DFT results

When HfNiScSi₂ (C2/m) is calculated with r2SCAN, the bare plasma frequency ω_pl is 3.12 eV, the root mean square (RMS) electron velocity on the Fermi surface is 3.82 ×10⁵ m/s, the product of resistivity and mean free path is 20.5 ×10⁻¹⁶ Ω m², the minimum unscreened plasma frequency is 2.90 eV, the maximum plasma energy ħω_p is 3.46 eV and the best-axis ρλ is 16.4 ×10⁻¹⁶ Ω m². We ran r2SCAN on Ti4Mo3Pt (Pmmm) and found that its bare plasma frequency ω_pl is 5.63 eV, its root mean square (RMS) electron velocity on the Fermi surface is 4.34 ×10⁵ m/s, its product of resistivity and mean free path is 7.27 ×10⁻¹⁶ Ω m², its minimum unscreened plasma frequency is 4.58 eV, its maximum plasma energy ħω_p is 6.69 eV and its best-axis ρλ is 5.37 ×10⁻¹⁶ Ω m². We ran r2SCAN on Mn₅V₄Zr (P4/mmm) and found that its bare plasma frequency ω_pl is 3.89 eV, its root mean square (RMS) electron velocity on the Fermi surface is 3.47 ×10⁵ m/s, its product of resistivity and mean free path is 14.0 ×10⁻¹⁶ Ω m², its minimum unscreened plasma frequency is 1.44 eV, its maximum plasma energy ħω_p is 4.66 eV and its best-axis ρλ is 9.94 ×10⁻¹⁶ Ω m². We ran r2SCAN on B₃Ca₅N₆ (Im-3m) and found that its bare plasma frequency ω_pl is 1.94 eV, its root mean square (RMS) electron velocity on the Fermi surface is 2.23 ×10⁵ m/s and its product of resistivity and mean free path is 32.6 ×10⁻¹⁶ Ω m².